First-principles data

* first transition state (TS1) along the pathway by which HF breaks the Si–Ge bond of SiH2(OH)-Ge(GeH3)3 (a cluster representing SiGe) in water, 3 further explicit waters, etchant at 1 mol/L, associative path; at this point: Si-F forms and 2 H transfers: ωB97M-V/SMD//B3LYP-D4 Si-Ge Wiberg bond order (bond to the leaving group) 0.89, IAO charge on the central Si atom 0.97 e, q_IAO(leaving Ge) -0.19 e, Wiberg bond index of the forming Si–F bond 0.32
* rearranged, initially bare monoclinic HfO2(001) surface in which 5.7 O atoms per nm² have each been replaced by 2 F, reaction O(surface) + F2(g) → 2 F(surface) + 1/2 O2(g), 1.05 nm² cell: r2SCAN+rVV10 (remark: not checked against measurements) avg. reaction energy, zero to current coverage -5.64 eV
* W(CO)6 adsorbed on bare Ge(100), with buckled dimers (p(2×2)), coverage 0.78 per nm², intact: r2SCAN+rVV10 (remark: at best metastable, as a reacted form is lower in r2SCAN+rVV10) substrate deformation energy E_def,sub 0.01 eV, molecular deformation energy on adsorption 0.01 eV, adsorbate-surface interaction energy E_int at the adsorbed geometry -0.53 eV, nonlocal dispersion contribution to the adsorption energy -0.39 eV
* clean surface of InGaZnO4 in the amorphous phase, Al atom (bonded to 2 C and Cl, and to O of the surface) of intact adsorbed AlMe2Cl, coverage 0.86 per nm²: r2SCAN ΔSCF on r2SCAN+rVV10 geometries (remark: not checked against measurements; one small patch, and a learned potential made the glass; at best metastable, as a reacted form is lower) Al 2p3/2 core-electron binding energy shift (ΔCEBE) relative to Al attached to 2 C and Cl in an isolated (CH3)2AlCl molecule -1.31 eV, initial-state part of the Al 2p3/2 shift (relative to Al bonded to 2 C and Cl in gaseous AlMe2Cl) -0.14 eV, final-state (screening) part of the Al 2p3/2 shift (relative to Al bonded to 2 C and Cl in gaseous AlMe2Cl) -1.17 eV
* OH-terminated amorphous Al2O3 (7.2 OH nm⁻²), reaction Mo(MeCp)(CO)2(NO) → Mo(MeCp)(CO)(NO)* + CO (Mo(MeCp)(CO)2(NO) = dicarbonyl(methylcyclopentadienyl)(nitrosyl)molybdenum) at a full inhibitor layer of aniline (bound by aniline + OH* → C6H6N* + H2O; 4.5 per nm²), less one molecule per cell,, 1.11 nm² cell: HSE06-D3(BJ)//r2SCAN+rVV10 (remark: not checked against measurements; one patch of a glass that a learned potential made; the slab has a lower form) energy of the separated products relative to the separated reactants 1.84 eV
* Au (space group Fm-3m, #225), freestanding nanowire (growth direction [110], diameter 1.52 nm), 30 atoms per repeat: RPBE on rescaled r2SCAN geometries (remark: not checked against measurements) excess energy with respect to bulk at 0 K 0.183 eV per atom, surface excess energy based on nominal area at 0 K 0.61 J m⁻²
* InSb-I, arsenic interstitial defect (As_i): HSE06 + a hydrogenic model with r2SCAN's band mass (remark: an unsure finite-size correction; a lower state may be missing; spin-orbit coupling matters here, and is left out; this method missed its lab check) donor level (+1/0) above E_v 0.36 eV, donor level (+1/0) below E_c 0.00 eV
* clean Si(001)-2×1, band of the rock of SiH3 bonded to Si (2 modes per cell) at the reacting site after the step Si2H6(g) → Si2H5* + H* (at neighbouring atoms of two dimers in one row (bare Si and bare Ge)), 2.4 nm² cell: r2SCAN+rVV10 (remark: not checked against measurements; this method's intensities are noisy on Si and Ge, and weak ones by twofold or more; the product may have lower forms) out-of-plane IR intensity per cell 10 km/mol
* α-quartz SiO2, hydrogen interstitial defect (H_i), charge -1, C1 symmetry, local vibrational mode: the highest of 3, mainly a stretch of Si-H: r²SCAN fractional contribution of the defect's hydrogen atom to the kinetic energy of the mode 0.97, fraction of the mode's kinetic energy on a Si atom 1.51 Å from the defect's H atom 0.02, inclination to the c axis of the motion of the hydrogen atom in the defect 70 deg
* the aqueous cleavage of the Si-N bond of Si(NH2)2(OH)-NHSiH3 (a cluster model of silicon nitride) by OH⁻ with N(CH3)4⁺, 3 further explicit waters, etchant at 1 mol/L, its parts already together, associative path: LC-ωPBE-D3(BJ)/SMD//B3LYP-D4 (remark: this method missed its lab check; the change with temperature is unreliable; ωB97M-V's Si-N barriers are far below those from measured etch rates) decadic logarithm of the Eyring–Polanyi rate per bond in s⁻¹ at 80 °C with the pre-formed etchant complex at 1 mol dm⁻³ 2.8
* H3PO4-aided reaction of Si(NH2)3-NHSi(OH)3 (SiN cluster model) with liquid water to break the Si-N bond, 3 further explicit waters, etchant at 1 mol/L, associative path: PBE0-D3(BJ)/SMD//B3LYP-D4 (remark: this method missed its lab check; in ωB97M-V/SMD it lies below a neighboring minimum, so is no barrier from that side) relative Gibbs energy of TS2 (2 H transfers, 25 °C, separated reactants = 0) -41.1 kJ mol⁻¹, Gibbs energy of the seventh transition state relative to the separated reactants (H transfer, 25 °C) -80.1 kJ/mol
* hydroxylated m-ZrO2(-111) with 4.5 × 10¹⁴ bridging OH/cm², reaction O-H* + Mo(MeCp)(CO)2(NO) → O-Mo(CO)2(NO)* + MeCpH (Mo(MeCp)(CO)2(NO) = dicarbonyl(methylcyclopentadienyl)(nitrosyl)molybdenum), 1.33 nm² cell, gas at 10 Pa: transition-state theory on r2SCAN+rVV10 (remark: this method missed its lab check on sticking probabilities; with estimated vibrations) Arrhenius activation energy for reaction from the adsorbed state (250 °C) 0.93 eV, log10 of the frequency factor for reaction of the adsorbed molecule in s⁻¹ at 250 °C 13.1, log10 of the rate constant from the adsorbed state in s⁻¹ at 250 °C 4.2, decadic logarithm of the reverse reaction rate constant, k in s⁻¹, at 250 °C 11.4, log10 of the reactive uptake coefficient at 250 °C -5.4
* B3 AlP, hydrogen substitutional on phosphorus (HP), neutral, H relaxed off the site, like an interstitial beside a vacancy, 1e20 defects/cm³: r2SCAN + T-matrix and Boltzmann transport (remark: this method missed its lab check) average rate of phonon scattering by defects at 1 THz 0.65 ns⁻¹, average rate of phonon scattering by defects at 1.5 THz 4.8 ns⁻¹, average rate of phonon scattering by defects at 2 THz 34 ns⁻¹, average rate of phonon scattering by defects at 3 THz 100 ns⁻¹, average rate of phonon scattering by defects at 4 THz 91 ns⁻¹, average rate of phonon scattering by defects at 6 THz 100 ns⁻¹
* YRhSi (space group Pnma, #62), r2SCAN structure, axes b < a < c: r2SCAN + SOC ballistic-limit conductance per cross-sectional area, current crossing the (111) plane 0.374 ×10¹⁵ S/m²
* amorphous In-Ga-Zn oxide (In:Ga:Zn = 2:1:2), O atom (bonded to 1 In and 2 Zn; 3.71 Å from the defect) at an O vacancy (charge 0; the missing O was bonded to 1 In and 3 Zn; nearest metals Zn at 1.5 Å, Zn at 1.6 Å, In at 2.0 Å, Zn at 3.1 Å and Ga at 3.6 Å): HSE06 on r2SCAN geometries (remark: such values missed their lab check; a learned potential made the glass) C_Q (e²qQ/h) of ¹⁷O 5.41 MHz
* gaseous AsOCl2⁻, singlet, anion of: dichlorooxoarsenic: ωB97X-D3(BJ) energy of zero-point vibrations 0.135 eV